Compound; Symmetry; System; Functional; Remark; B0 [GPa]
Zr3TiC2Pb2; P3m1; -; PET-MAD-S 1.6 (machine-learned potential); -; 98
V7Ni; I4/mmm; -; PBEsol; -; 205
K2AcBiS4; P2/m; -; PET-MAD-S 1.6 (machine-learned potential); -; 37
Mg3LuSc2N3O3; C2/m; -; r2SCAN; -; 181
Cd3STe2; Imm2; -; PET-OMAD-S (machine-learned potential); -; 45
YAg2Pb2; I4/mmm; -; r2SCAN; -; 63
InRu2P; Cmcm; -; MACE-MPA-0 (machine-learned potential); doubtful: it relaxed to a cell whose proportions differ from the given one's by over 8%; 134
CsFe2P2; I4/mmm; same cell size and shape as CsFe2As2; PET-OMat-S (machine-learned potential); -; 29
HfIrCuIn; F-43m; -; optPBE-vdW; -; 155
V2CuGe; Ama2; -; SevenNet-0 (machine-learned potential); -; 149
Zr4Pd7Ge6; Im-3m; -; MACE-MPA-0 (machine-learned potential); -; 151
Sn4C3O; Cmmm; -; PBEsol; -; 144
Nb7Ir; R-3m; -; SevenNet-l3i5 (machine-learned potential); -; 201
Cs2Rb2HgSb2; R-3m; -; r2SCAN; -; 11
TaRuFeAl; F-43m; -; HISS; -; 260
MgCdC2O6; R-3; same cell size and shape as MgFeC2O6; MACE-MPA-0 (machine-learned potential); -; 147